First-principles data

Task: estimate the r²SCAN result for Cs₂NaAl₃F₁₂ [R3̄m, no. 166].
Answer: distance to the next valence band 0.00 eV

Task: estimate the r²SCAN result for RbTaV2O8 [Pnma].
Answer: distance to the next valence band 0.00 eV